Al4O5 (P-1) by DFT (r2SCAN) => calculated energy band gap 0.00 eV
NaGaCr4S8 (F-43m) by hybrid DFT (HSE06) => calculated energy band gap 2.21 eV
ZrNbMoS5 (C2/c) by r2SCAN+rVV10 => calculated energy band gap 0.00 eV
Ra2BaWO6 (Fm-3m) by hybrid DFT (HSE06) => calculated energy band gap 4.08 eV
BiCu5Y2 (Pmm2), spin-unpolarized by DFT (r2SCAN) => calculated energy band gap 0.00 eV
B2O3 (R-3c) by DFT (r2SCAN) => calculated energy band gap 5.54 eV [measured: B2O3 (amorphous): optical gap 7.2 eV]
CuSnP (R-3m) by r2SCAN+rVV10 => calculated energy band gap 0.00 eV
Zn2VHf (R3m), spin-unpolarized by DFT (r2SCAN) => calculated energy band gap 0.00 eV
CuLaSrN2 (Cmce) by DFT (r2SCAN) => calculated energy band gap 0.34 eV
ZnSr2I6 (P-1) by DFT (r2SCAN) => calculated energy band gap 3.93 eV
Ba4KB3N6 (Im-3m) by hybrid DFT (HSE06) => calculated energy band gap 3.08 eV
TlKBr4 (P212121) by DD-r2SCANH with spin-orbit coupling => calculated energy band gap 3.43 eV